Crystal  System  Theory  Remark  Vertical hole photoionization energy of the defect in charge state +5 [eV]
m-hafnium dioxide  nitrogen replacing oxygen, 3-fold Hf-coordinated O site, mean distance 2.08 Å, total magnetic moment 0 μB for q = +5 and 1 μB for q = +4  HISS  it has rearranged away from the named sites; an unsure charge correction; the host also self-traps holes; such values missed their lab check  2.45